Simulation summary

Task: estimate the RPBE result for an O vacancy near the interface of SiO2 on the polar faces of GaN (6.1 Å into the amorphous SiO2 from interface 1, the Ga face, (0001), of GaN against SiO2, total charge 0, reaction: Si-Si + HF → Si-F + H-Si) (remark: one path at one site in one model; may include a change elsewhere in the stack; not checked against measurements).
Answer: forward activation energy 1.19 eV, barrier height for the reverse reaction 3.89 eV and total-energy change from initial to final state -2.69 eV

Task: estimate the HISS result for a near-interface Si dangling bond backbonded to 2 Si + 1 O, SiO2 on Si(001), model 3 (0.7 Å into the Si from interface 2, total charge -1, reaction: Si-H → H in one of that atom's back bonds) (remark: one path at one site in one model; a carrier stays in the bands, so the reacting atoms have another charge; the same calculation in HSE06 missed its lab check).
Answer: forward activation energy 2.17 eV, barrier height for the reverse reaction 0.11 eV and total-energy change from initial to final state 2.07 eV

Q: What does LC-ωPBE give for an undercoordinated In with one dangling bond, two bonds to P and one to O near the interface of Al2O3-capped, In-terminated InP(001) (0.4 Å into the InP from interface 2, the lower cation-terminated (001) face of InP against Al2O3, total charge 0, reaction: In• + HCl → In-Cl + H) (remark: one path at one site in one model; the dangling bond's spin starts on another atom; the released atom ends up bonded, not free; may include a change elsewhere in the stack; not checked against measurements)?
A: The forward activation energy is 0.19 eV, the barrier height for the reverse reaction is 1.87 eV and the total-energy change from initial to final state is -1.68 eV.

Task: estimate the RPBE result for a near-interface Si dangling bond with one Ge and two Si back-bonds under HfO2/SiO2 on Si-strained Si0.75Ge0.25(001) (0.4 Å into the Si0.75Ge0.25 from interface 1, the upper (001) face of Si0.75Ge0.25 against SiO2, total charge 0, reaction: Si-H + HF → Si-F + H2) (remark: one path at one site in one model; not checked against measurements).
Answer: forward activation energy 2.18 eV, barrier height for the reverse reaction 2.42 eV and total-energy change from initial to final state -0.23 eV

Q: What does DFT-r2SCAN give for model 2 of the a-HfO2/a-SiO2 interface with a nearby oxygen vacancy (5.3 Å into the amorphous SiO2 from interface 1, total charge 0, reaction: Si-Si + a free H atom → Si• + H-Si, or a bridge of H) (remark: one path at one site in one model; not checked against measurements)?
A: The forward activation energy is 0.08 eV, the barrier height for the reverse reaction is 1.84 eV and the total-energy change from initial to final state is -1.76 eV.

Q: What does RPBE give for a silicon dangling bond back-bonded to three carbon atoms near the interface of SiO2 on the polar basal faces of 4H-SiC (model #3) (0.6 Å into the 4H-SiC from interface 1, the Si face, (0001), of 4H-SiC against SiO2, total charge 0, reaction: Si-H → bare Si + H on a nearby anion) (remark: one path at one site in one model; the same calculation in HSE06 missed its lab check)?
A: The forward activation energy is 3.05 eV, the barrier height for the reverse reaction is 0.00 eV and the total-energy change from initial to final state is 3.04 eV.

Q: What does RPBE give for an O vacancy near the interface of Al-doped HfO2/SiO2 on Si(001) (0.8 Å into the amorphous SiO2 from interface 2, the first interface of SiO2 with HfO2, total charge 0, reaction: Si-Si + H2O → Si-OH + H-Si) (remark: one path at one site in one model; an end point may not be fully relaxed; not checked against measurements)?
A: The forward activation energy is 1.57 eV, the barrier height for the reverse reaction is 2.39 eV and the total-energy change from initial to final state is -0.82 eV.